1. decomposition of adsorbed SiI2OCH3 to adsorbed SiIOCH3 and adsorbed I on silicon-terminated HfSi(210) (indexed with b < c < a): rev-vdW-DF2 silicon-iodine distance in the activated complex (bond being broken) 3.52 angstrom, magnitude of the imaginary vibrational wavenumber at the saddle point, slab kept rigid 38 cm^-1, q_Bader(ads) at the TS -0.79 e, ZPVE correction to the forward barrier height -0.02 eV